We ran HSE06 on SrHfN₂ [P4/nmm] and found that its E_form is -1.44 eV atom⁻¹.
When Rb₆Fe₂Ge₅As₇ [Cm] is calculated with r2SCAN, the E_form is -0.34 eV atom⁻¹.
We ran r2SCAN on Li2Hg2O3 [Cmcm] and found that its E_form is -1.13 eV atom⁻¹.
When Li2MoFeAs2 [P-4m2] is calculated with r2SCAN, the E_form is -0.48 eV atom⁻¹.
We ran r2SCAN+U+rVV10 on FeTiF8 [Pmn21] and found that its E_form is -2.81 eV atom⁻¹.
When BaCdSi [P-6m2] is calculated with r2SCAN, the E_form is -0.42 eV atom⁻¹.
We ran r2SCAN on LiLa₂TaO₆ [I4/m] and found that its E_form is -3.36 eV atom⁻¹.
When PbBe2TiO5 [R3m] is calculated with r2SCAN, the E_form is -2.62 eV atom⁻¹.